According to MACE-MPA-0+D3(BJ) (machine-learned potential), NbGaC2 (P6_3mc) has a lowest Γ-point phonon frequency excluding acoustic modes (imaginary reported as negative) of 62.98 cm^-1.